| formula | case | theory | remark | vertical emission energy if radiative (electron capture at charge +1) [eV] | vertical photoionization energy (electron release from charge 0) [eV] | vertical emission energy if radiative (hole capture at charge 0) [eV] | vertical photoionization energy (hole release from charge +1) [eV] |
|---|---|---|---|---|---|---|---|
| CuAu-type In0.5Ga0.5As | platinum substituting for gallium (Pt(Ga)), net spin 0 μB at charge +1 and 1 μB at charge 0 | DD-r²SCAN | the spin is unsure; such values missed their lab check | 0.39 | 0.53 | 0.13 | 0.27 |